1. rhombohedral Ba2LiO2Br (R-3m), in the Sr2LiO2Br lattice: DFT (PBEsol) calculated band gap 3.11 eV
2. cubic Na3TeF (Pm-3m), ε_biax = -2.4% in the (001) plane, all other strains zero: HSE12+SOC calculated band gap 3.64 eV
3. tetragonal Ag2CdZrS4 (I-42m), biaxially strained by -1% in the (100) plane: DD-r²SCANH calculated band gap 2.68 eV
4. TiMoN2 (Amm2): r2SCAN meta-GGA calculated band gap 0.00 eV
5. SnPtO4 (Cmmm): B1WC (remark: doubtful) calculated band gap 1.14 eV
6. rhombohedral RbLi2Bi (R3m): HSE06 hybrid DFT (remark: doubtful) calculated band gap 0.46 eV
7. Ta2CrIr (P4/mmm), -3.6% biaxial strain in the (001) plane: DFT (PBEsol) calculated band gap 0.00 eV
8. NaYOsH6 (F-43m), at 8 GPa: HISS calculated band gap 4.89 eV